Task: estimate the PBEsol on HSE06 geometries result for a regular Si-Si bond with added Cl (charge +1; 1.5 Å into the Si from the interface; nearest its centre are Si at 0.9 Å, Cl at 2.0 Å and Si at 2.0 Å) in a stack of SiO2/Si(001) (model 2) (remark: atoms' shifts narrowly missed their lab check; one small model of the interface; the named bond stays whole, and another breaks).
Answer: change in initial-state Si 2p binding energy caused by the defect at one atom 5.5 Å from its centre 0.27 eV